Simulation summary

* rupture of the silicon–oxygen bond of the low-k organosilicate model compound Si(CH<sub>3</sub>)<sub>2</sub>(OH)-OSi(OH)<sub>3</sub> by the combined action of H<sub>3</sub>PO<sub>4</sub> and H<sub>3</sub>O⁺ in an aqueous medium, 3 extra waters included explicitly, relative to the preassociated etchant at 1 M, direct path without adduct, other than the lowest found: ωB97M-V/C-PCM//B3LYP-D4 (remark: this method missed its lab check) activation free energy at 25 °C (largest rise from the reactants or any earlier minimum) 113.1 kJ/mol
* aqueous Mo-O scission with H<sub>3</sub>PO<sub>4</sub> as the etching species (MoO<sub>2</sub>(OH)-OMoO<sub>2</sub>OH cluster for MoO<sub>3</sub>), no further explicit waters, etchant at 1 mol/L, an alternative to the lowest path found, a path on which the metal first binds the new group: PBE0-D3(BJ)/SMD//B3LYP-D4 (remark: this method missed its lab check; the metal has fewer neighbors than in many solids, so may react far more easily than its film; the metal may hold too few waters; ωB97M-V's barriers on metals are below measured ones; forms with a further bridge, which can be much lower, were left out) activation free energy at 25 °C (largest rise from the reactants or any earlier minimum) 33.6 kJ/mol
* Sn–O bond-breaking reaction of HF with the Sn(CH<sub>3</sub>)(OH)<sub>2</sub>-OSn(OH)<sub>2</sub>CH<sub>3</sub> cluster (Sn-oxo photoresist model) in water, with 3 more explicit water molecules and 1 mol dm⁻³ etchant, entering group attaches to the metal first, not the most favourable route found: ωB97M-V/C-PCM//B3LYP-D4 (remark: this method missed its lab check; the metal has fewer neighbors than in many solids, so may react far more easily than its film; the metal may hold too few waters; ωB97M-V's barriers on metals are below measured ones; forms with a further bridge, which can be much lower, were left out) activation free energy at 25 °C (largest rise from the reactants or any earlier minimum) 34.1 kJ/mol
* aqueous-phase Si–O bond cleavage of Si(NH<sub>2</sub>)<sub>3</sub>–OSiH<sub>3</sub> (silicon oxynitride cluster) by HF<sub>2</sub>⁻ in the presence of NH<sub>4</sub>⁺, associative reaction path, 1 M etchant as a preformed complex, 3 added explicit waters: ωB97M-V/C-PCM//B3LYP-D4 (remark: this method missed its lab check; probably overstates the barrier, as another protonated group would leave first) ΔG‡ at 25 °C (maximum rise in G from the reactants or any prior on- or off-path minimum) 93.9 kJ/mol, log10 of the per-bond transition state theory rate in s⁻¹ at 25 °C with 1 M preformed etchant complex -3.7
* Si(OH)<sub>3</sub>-NH<sub>2</sub> + HF reaction in water (Si–N bond breaking, silicon nitride cluster model), etchant at 1 mol/L, no additional explicit waters, associative path: ωB97M-V/SMD//B3LYP-D4 (remark: this method missed its lab check; ωB97M-V's Si-N barriers are far below those from measured etch rates) activation free energy at 25 °C (largest rise from the reactants or any earlier minimum) 19.8 kJ/mol, base-10 logarithm of the per-bond Eyring rate in s⁻¹ at 25 °C and an etchant concentration of 1 mol L⁻¹ 9.3
* Si-Si bond cleavage in Si(SiH<sub>3</sub>)F<sub>2</sub>-SiH<sub>3</sub> (a cluster model of silicon) by F⁻ in aqueous solution, 4 added explicit waters, c(etchant) = 1 mol/L, along the associative path: PBE0-D3(BJ)/SMD//B3LYP-D4 (remark: this method missed its lab check) activation free energy at 25 °C (largest rise from the reactants or any earlier minimum) 65.0 kJ/mol, base-10 logarithm of the per-bond Eyring rate in s⁻¹ at 25 °C and an etchant concentration of 1 mol L⁻¹ 1.4
* HF-induced Si–C bond scission in Si(OH)<sub>3</sub>–CH<sub>3</sub> (low-k OSG cluster model) in water, associative alternative to the lowest reaction path identified, at 1 M etchant with 2 more explicit waters: PBE0-D3(BJ)/SMD//B3LYP-D4 (remark: this method missed its lab check) activation free energy at 25 °C (largest rise from the reactants or any earlier minimum) 170.0 kJ/mol
* SiH<sub>2</sub>(OH)-SiH<sub>3</sub> + OH⁻ + N(CH<sub>3</sub>)<sub>4</sub>⁺ (aqueous Si–Si cleavage, Si cluster model), associative reaction path, 1 M etchant as a preformed complex, 3 added explicit waters: r2SCAN-D4/SMD//B3LYP-D4 (remark: this method missed its lab check) activation free energy at 25 °C (largest rise from the reactants or any earlier minimum) 56.6 kJ/mol, log10 of the per-bond transition state theory rate in s⁻¹ at 25 °C with 1 M preformed etchant complex 2.9
* OH⁻ attack on a ZrF<sub>3</sub>-OZr(OH)<sub>3</sub> cluster representing ZrO<sub>2</sub> with Zr–O bond rupture in aqueous medium, 3 more waters included explicitly, 1 mol dm⁻³ etchant, proceeds by hydrolysis: r2SCAN-D4/SMD//B3LYP-D4 (remark: this method missed its lab check; the metal has fewer neighbors than in many solids, so may react far more easily than its film; the metal may hold too few waters; ωB97M-V's barriers on metals are below measured ones; forms with a further bridge, which can be much lower, were left out) activation free energy at 25 °C (largest rise from the reactants or any earlier minimum) 57.8 kJ/mol, base-10 logarithm of the per-bond Eyring rate in s⁻¹ at 25 °C and an etchant concentration of 1 mol L⁻¹ 2.7
* Ge–Ge scission by F⁻ in aqueous media (germanium modeled as the Ge(GeH<sub>3</sub>)(OH)F–GeH<sub>3</sub> cluster), 3 added explicit waters, c(etchant) = 1 mol/L, along the associative path: ωB97M-V/SMD//B3LYP-D4 (remark: this method missed its lab check; ωB97M-V's barriers for Ge and SiGe are far above those from measured etch rates) activation free energy at 25 °C (largest rise from the reactants or any earlier minimum) 120.9 kJ/mol, base-10 logarithm of the per-bond Eyring rate in s⁻¹ at 25 °C and an etchant concentration of 1 mol L⁻¹ -8.4, decimal logarithm of the second-order Eyring rate coefficient per bond in dm³ mol⁻¹ s⁻¹ at 25 °C and infinite dilution -8.4
* Si-Si bond cleavage in SiF<sub>3</sub>-SiH<sub>2</sub>PH<sub>2</sub> by OH⁻ in aqueous solution (P-doped Si cluster model), 3 added explicit waters, c(etchant) = 1 mol/L, along the associative path: ωB97M-V/C-PCM//B3LYP-D4 (remark: this method missed its lab check) activation free energy at 25 °C (largest rise from the reactants or any earlier minimum) 63.6 kJ/mol, base-10 logarithm of the per-bond Eyring rate in s⁻¹ at 25 °C and an etchant concentration of 1 mol L⁻¹ 1.7
* the aqueous oxidation of the Si-H bond of Si-H on the dimer of a nine-atom cage cut from Si(100) and capped with H (a cluster model of silicon) by H2O2 with HCl, 3 further explicit waters, etchant at 1 mol/L, its parts already together, one-step oxidation: PBE0-D3(BJ)/SMD//B3LYP-D4 (remark: this method missed its lab check) activation free energy at 25 °C (largest rise from the reactants or any earlier minimum) 111.6 kJ/mol, log10 of the per-bond transition state theory rate in s⁻¹ at 25 °C with 1 M preformed etchant complex -6.8
* the aqueous oxidation of the Si-Si bond of SiH(OH)-Si on an edge of a ten-atom cage cut from silicon and capped with H, as on a (100) face (a cluster model of silicon) by peracetic acid with HF, 3 further explicit waters, etchant at 1 mol/L, its parts already together, an alternative to the lowest path found, multistep oxidation: ωB97M-V/SMD//B3LYP-D4 (remark: this method missed its lab check) activation free energy at 25 °C (largest rise from the reactants or any earlier minimum) 84.8 kJ/mol
* the aqueous cleavage of the Si-Si bond of SiH(OH)2-SiH3 (a cluster model of silicon) by water (helped by H3PO4), 3 further explicit waters, etchant at 1 mol/L, an alternative to the lowest path found, associative path: ωB97M-V/C-PCM//B3LYP-D4 (remark: this method missed its lab check) activation free energy at 25 °C (largest rise from the reactants or any earlier minimum) 107.7 kJ/mol
* OH⁻ attack on a SiH<sub>2</sub>(GeH<sub>3</sub>)-GeH<sub>3</sub> cluster representing SiGe with Si–Ge bond rupture in aqueous medium, 4 added explicit waters, c(etchant) = 1 mol/L, along the associative path: LC-ωPBE-D3(BJ)/SMD//B3LYP-D4 (remark: this method missed its lab check; ωB97M-V's barriers for Ge and SiGe are far above those from measured etch rates) activation free energy at 25 °C (largest rise from the reactants or any earlier minimum) 56.2 kJ/mol, base-10 logarithm of the per-bond Eyring rate in s⁻¹ at 25 °C and an etchant concentration of 1 mol L⁻¹ 2.9
* the aqueous cleavage of the Si-O bond of Si(OH)2F-OSiH3 (a cluster model of SiO2) by H3PO4, 4 further explicit waters, etchant at 1 mol/L, an alternative to the lowest path found, associative path: LC-ωPBE-D3(BJ)/SMD//B3LYP-D4 (remark: this method missed its lab check) activation free energy at 25 °C (largest rise from the reactants or any earlier minimum) 65.6 kJ/mol
* cleavage of the Si–O bond in Si(OH)<sub>3</sub>-OH by aqueous H<sub>3</sub>PO<sub>4</sub>, 1 supplementary explicit water, [etchant] 1 mol/L, associative route offered as an alternative to the lowest one found: ωB97M-V/C-PCM//B3LYP-D4 (remark: this method missed its lab check) activation free energy at 25 °C (largest rise from the reactants or any earlier minimum) 59.4 kJ/mol
* aqueous In-N scission with HF as the etching species (In(OH)<sub>2</sub>(H<sub>2</sub>O)-NHIn(OH)<sub>2</sub>(H<sub>2</sub>O) cluster for InN), 3 added explicit waters, c(etchant) = 1 mol/L, via initial addition of the new group to the metal: ωB97M-V/SMD//B3LYP-D4 (remark: this method missed its lab check; the metal has fewer neighbors than in many solids, so may react far more easily than its film; the metal may hold too few waters; ωB97M-V's barriers on metals are below measured ones; forms with a further bridge, which can be much lower, were left out) activation free energy at 25 °C (largest rise from the reactants or any earlier minimum) 58.1 kJ/mol, base-10 logarithm of the per-bond Eyring rate in s⁻¹ at 25 °C and an etchant concentration of 1 mol L⁻¹ 2.6
* aqueous cleavage of the Sn-O bond of Sn(OH)3-OSn(OH)2CH3 (a cluster model of a tin-oxo resist) by HF with H3O⁺, 3 additional explicit water molecules, 1 M pre-associated etchant, alternative to the lowest pathway found, incoming group binds to the metal first: PBE0-D3(BJ)/SMD//B3LYP-D4 (remark: this method missed its lab check; the metal has fewer neighbors than in many solids, so may react far more easily than its film; the metal may hold too few waters; ωB97M-V's barriers on metals are below measured ones; forms with a further bridge, which can be much lower, were left out) activation free energy at 25 °C (largest rise from the reactants or any earlier minimum) 39.5 kJ/mol
* Si-Cl bond cleavage in Si(SiH<sub>3</sub>)<sub>3</sub>-Cl (cluster model of halogen-etched Si) by aqueous HF<sub>2</sub>⁻, 2 added explicit waters, c(etchant) = 1 mol/L, along the associative path: LC-ωPBE-D3(BJ)/SMD//B3LYP-D4 (remark: this method missed its lab check; rough, as its top isn't a saddle) activation free energy at 25 °C (largest rise from the reactants or any earlier minimum) 24.2 kJ/mol, base-10 logarithm of the per-bond Eyring rate in s⁻¹ at 25 °C and an etchant concentration of 1 mol L⁻¹ 8.5
* the aqueous cleavage of the Si-Ge bond of SiH2(GeH3)-GeH3 (a cluster model of SiGe) by F⁻, 1 further explicit water, etchant at 1 mol/L, associative path: PBE0-D3(BJ)/SMD//B3LYP-D4 (remark: this method missed its lab check; with so few waters the barrier may be far off; ωB97M-V's barriers for Ge and SiGe are far above those from measured etch rates) activation free energy at 25 °C (largest rise from the reactants or any earlier minimum) 48.7 kJ/mol, base-10 logarithm of the per-bond Eyring rate in s⁻¹ at 25 °C and an etchant concentration of 1 mol L⁻¹ 4.3
* the aqueous cleavage of the Si-N bond of Si(CH3)2(NH2)-NHSiH3 (a cluster model of SiCN) by two HF, 3 further explicit waters, etchant at 1 mol/L, its parts already together, associative path: ωB97M-V/SMD//B3LYP-D4 (remark: this method missed its lab check; ωB97M-V's Si-N barriers are far below those from measured etch rates) activation free energy at 25 °C (largest rise from the reactants or any earlier minimum) 33.4 kJ/mol, log10 of the per-bond transition state theory rate in s⁻¹ at 25 °C with 1 M preformed etchant complex 6.9
* aqueous Sn-O scission with H<sub>3</sub>PO<sub>4</sub> as the etching species (Sn(OH)<sub>3</sub>-OSn(OH)<sub>3</sub> cluster for SnO<sub>2</sub>), 2 added explicit waters, c(etchant) = 1 mol/L, via initial addition of the new group to the metal: ωB97M-V/SMD//B3LYP-D4 (remark: this method missed its lab check; rough, as its top isn't a saddle; the metal has fewer neighbors than in many solids, so may react far more easily than its film; the metal may hold too few waters; ωB97M-V's barriers on metals are below measured ones; forms with a further bridge, which can be much lower, were left out) activation free energy at 25 °C (largest rise from the reactants or any earlier minimum) 52.0 kJ/mol, base-10 logarithm of the per-bond Eyring rate in s⁻¹ at 25 °C and an etchant concentration of 1 mol L⁻¹ 3.7
* the aqueous cleavage of the Si-N bond of Si(NHSiH3)(NH2)2-NH2 (a cluster model of silicon nitride) by acid hydrolysis with H3O⁺, 3 further explicit waters, etchant at 1 mol/L, associative path: LC-ωPBE-D3(BJ)/SMD//B3LYP-D4 (remark: this method missed its lab check; ωB97M-V's Si-N barriers are far below those from measured etch rates) ΔG‡ at 25 °C (maximum rise in G from the reactants or any prior on- or off-path minimum) 29.7 kJ/mol